First-principles data

According to SevenNet-0 (machine-learned potential), tetragonal CsRb2IrO4 (I-4m2, no. 119) (remark: without LO-TO splitting) has an ω_max(Γ) of 722 cm^-1.
According to DFT-r2SCAN, tetragonal Fe6TlSn (P4/mmm, no. 123) (spin polarization neglected) has a density of states within about 0.2 eV of the Fermi energy of 2.056 states/eV per atom.